Computed values

Formula  System  Theory  Remark  Result
Pca2_1 Hf0.5Zr0.5O2 (111) slab in vacuum (6 cation layers)  polar axis c, Hf and Zr in alternate planes, with 1 × (OH⁻ added on the positive face and H⁺ added on the negative face), doped with 1 Ge for Hf per 45 Å² cell, dopants in the outermost cation layer at the polarization's negative face  PBEsol on r²SCAN+rVV10 geometries  not checked against measurements; includes a lasting rearrangement of the host  solution energy (taking up rutile GeO2 and giving off monoclinic HfO2) 0.445 eV per Ge
a free-standing (010) film of 6 cation layers cut from polar orthorhombic (Pca21) ZrO2  polar axis c, 2×1 cell, bare, doped with 1 Ge for Zr per 54 Å² cell, dopants in the outermost cation layer  r²SCAN on r²SCAN+rVV10 geometries  not checked against measurements  solution energy (taking up rutile GeO2 and giving off monoclinic ZrO2) -0.242 eV per Ge; change on doping in the vacuum-level step (face near the dopants minus far face) -0.19 eV